When TiSnSi2S8 (P-42m) is calculated with PBE+D3(BJ), the mixing enthalpy with respect to P-4m2 SnSiS4 and P-4m2 TiSiS4 is 7.280 meV per atom.